Simulation summary

RPBE//r2SCAN+rVV10 gives the reaction B(CH3)3(g) → B(CH3)2* + CH3* (dissociative adsorption; the two halves go to the two atoms of one dimer) at whichever two nearby dimer atoms give the lowest path (bare Ge and bare Ge) on clean Ge(001)-(2×1) (2.56 nm² cell) (remark: not checked against measurements) an E_ads before reaction (negative = bound) of 0.25 eV and an energy of reaction, from isolated reactants to product of -0.29 eV.

HSE06-D3(BJ)//r2SCAN+rVV10 with a ωB97M-V cluster correction predicts that the etch step (*O)3SiF + CF4(g) → (*O)2SiF2 + *OCF3 (CF4 breaking the Si-O back bond) on amorphous SiO2 with 4.1 F per nm² (at the Si that starts bonded to F at 1.56, O at 1.61, O at 1.62 and O at 1.64 Å, whose 1.64 Å bond breaks, 1.45 nm² cell) (remark: not checked against measurements; one patch of a glass that a learned potential made; one site of one small amorphous model; the surface is metastable, as it has a lower form) has an adsorption energy E_ads before reaction (negative = exothermic) of -0.24 eV and a ΔE_rxn from isolated reactants to product of -1.31 eV.

rev-vdW-DF2//r2SCAN+rVV10 predicts that the reaction SiH3CH3(g) → SiH2CH3* + H* (dissociative adsorption; SiH2CH3 goes to the Ge atom and H to the Sn atom) at the two atoms of one dimer (bare Ge and bare Sn) on otherwise H-covered Ge(001)-2×1 (2.56 nm² cell) (remark: not checked against measurements) has an E_ads before reaction (negative = bound) of -0.42 eV and an energy of reaction, from isolated reactants to product of -1.01 eV.

RPBE//r2SCAN+rVV10 gives the etch step *HfBr + HBr(g) → *HfBr-Br + H (on 1 O), where Br is shared with Hf (HBr splitting its H-Br bond; once the site has reacted with 1 HBr) on bare monoclinic HfO2(001) (1.06 nm² cell) (remark: not checked against measurements; the surface is metastable, as it has a lower form) an E_ads before reaction (negative = bound) of 0.07 eV and a reaction energy referenced to the separated reactants of -0.01 eV.

r2SCAN+rVV10 gives the reaction O-H* + Y(MeCp)3 → O-Y(MeCp)2* + MeCpH (first ligand exchange) on hydroxylated bixbyite Y2O3(111) (3.1 bridging OH nm⁻²) (1.94 nm² cell) (remark: not checked against measurements) an E_ads before reaction (negative = bound) of -1.63 eV, a reaction energy after desorption of the gaseous product, relative to the separated reactants of -0.14 eV, an E_rxn at the most stable site found (separated products vs. separated reactants) of -0.99 eV, a reaction energy ΔE, separated reactants → adsorbed products (before desorption) of -1.11 eV and a product desorption energy of 0.97 eV.

RPBE//r2SCAN+rVV10 predicts that the etch step I2(g) → I (on a further Si) + I (on a further Si), with the surface's Si-Si parted, and Si-H formed (the first reaction of I2 near the Si-Si back bond of (*Si)3SiI) on Si(111), with one H on each top Si atom (1.15 nm² cell) (remark: not checked against measurements) has an adsorption energy E_ads before reaction (negative = exothermic) of 0.00 eV and a ΔE_rxn from isolated reactants to product of 1.25 eV.

rev-vdW-DF2//r2SCAN+rVV10 predicts that the etch step ClF3(g) → ClF2 (on 1 S and 1 Zn) + F (on 1 Zn) (ClF3 breaking its Cl-F bond) on bare zinc-blende ZnS(110) (1.22 nm² cell) (remark: not checked against measurements) has an E_ads before reaction (negative = bound) of -1.18 eV and a reaction energy referenced to the separated reactants of -1.43 eV.

HSE06-D3(BJ)//r2SCAN+rVV10 gives the reaction WF6 → WF5* + F* (dissociative adsorption) on MgO(100) clean surface (1.41 nm² cell) (remark: not checked against measurements) an E_ads before reaction (negative = bound) of -2.35 eV, an energy of reaction, from isolated reactants to product of -3.33 eV and a reaction energy ΔE, separated reactants → product, at the most favorable site found of -3.84 eV.

RPBE//r2SCAN+rVV10 gives the etch step *GaF2 + HF(g) → *GaF2-F + H (on 1 N) (HF splitting its H-F bond) on GaN(0001), with three F for every four top Ga atoms (1.05 nm² cell) (remark: not checked against measurements; the polar slab has an unscreened field) an E_ads before reaction (negative = bound) of -0.53 eV.

rev-vdW-DF2//r2SCAN+rVV10 gives the reaction PH2C(CH3)3(g) → PHC(CH3)3* + H* (dissociative adsorption; PHC(CH3)3 goes to the Ga atom and H to the As atom) at the two atoms of one dimer (bare Ga and bare As) on clean GaAs(001)-c(4×4)α (the dimer is the middle one of its block, 1.28 nm² cell) (remark: not checked against measurements) an E_ads before reaction (negative = bound) of -1.11 eV and an energy of reaction, from isolated reactants to product of -0.49 eV.

RPBE//r2SCAN+rVV10 gives the ligand transfer F* + Zn(C2H5)2 → C2H5* + ZnF(C2H5), which hands C2H5 to a top Hf atom (originally bonded to 6 F) on HfF4(100) surface (1.52 nm² cell) (remark: not checked against measurements) an E_ads before reaction (negative = bound) of 0.45 eV, a ΔEr from isolated reactants to desorbed products of 1.37 eV, a reaction energy before product desorption, relative to the separated reactants of 0.54 eV and an E_des of the gaseous product of 0.84 eV.

r2SCAN+rVV10 gives the reaction NH3(g) + CH3* → NH2* + CH4(g) (exchange with a surface group; the molecule's H atom bonds to the surface group's C atom, and the rest of the molecule stays on the surface) at a surface Al atom next to Ga on (0001) surface of GaN, hydrogen-terminated away from the reaction site (H on three top atoms in four, a neighbouring Ga bears H, 1.05 nm² cell) (remark: not checked against measurements) an E_ads before reaction (negative = bound) of -2.01 eV, a reaction energy after desorption of the gaseous product, relative to the separated reactants of -1.13 eV, a reaction energy ΔE, separated reactants → adsorbed products (before desorption) of -1.44 eV and a product desorption energy of 0.31 eV.

r2SCAN+rVV10 gives the reaction Ta(NMe2)5 → Ta(NMe2)4* + NMe2* (dissociative adsorption) on adsorbate-free anatase TiO2(101) (1.16 nm² cell) (remark: not checked against measurements) an E_ads before reaction (negative = bound) of -1.52 eV, an energy of reaction, from isolated reactants to product of -1.58 eV and a reaction energy ΔE, separated reactants → product, at the most favorable site found of -2.68 eV.

HSE06-D3(BJ)//r2SCAN+rVV10 with a ωB97M-V cluster correction gives the etch step (*Ge)(*Si)(*SiF)GeF + HF(g) → (*Ge)(*SiF)GeF2 + *SiH (HF breaking the Ge-Si back bond) on Si0.5Ge0.5(100)-(2×1):F (one F per dimer atom) (at the Ge that starts bonded to F at 1.75, Si at 2.40, Si at 2.47 and Ge at 2.44 Å, whose 2.40 Å bond breaks, 1.22 nm² cell) (remark: not checked against measurements; one random arrangement of the alloy) an adsorption energy E_ads before reaction (negative = exothermic) of -0.51 eV and a ΔE_rxn from isolated reactants to product of 0.06 eV.

RPBE//r2SCAN+rVV10 gives the reaction Ru(dmbd)(CO)3 → Ru(dmbd)(CO)2* + CO* (dissociative adsorption; dmbd = 2,3-dimethylbutadiene) on bare Pt(111) facet (1.07 nm² cell) (remark: not checked against measurements; a bond of the adsorbed molecule has already changed; its electronic state is in doubt) an E_ads before reaction (negative = bound) of -0.06 eV.

HSE06-D3(BJ)//r2SCAN+rVV10 gives the reaction AlCl3(g) + NH2* → NH(AlCl2)* + HCl(g) (exchange with a surface group; the two bonds swap partners) at a surface Al atom on otherwise clean AlN(10-10) (a neighbouring N bears H, 1.23 nm² cell) (remark: not checked against measurements) an adsorption energy E_ads of the reactant (negative = exothermic) of -3.50 eV and a ΔE from infinitely separated reactants to infinitely separated products of -1.96 eV.